Computed values

When wattersite CrHg5O6 is calculated with HSE06, the calculated widest gap near the Fermi level is 1.903 eV and the calculated gap between filled and empty levels is 1.903 eV.